Computed values

PtAg₃ (Pm-3m), 8 GPa by GGA-PBEsol (remark: doubtful: the k-mesh, or the interpolation on it, may be too coarse) => density of states within about 0.2 eV of the Fermi level 0.304 states/eV per atom, mean Fermi velocity 8.049 10⁵ m/s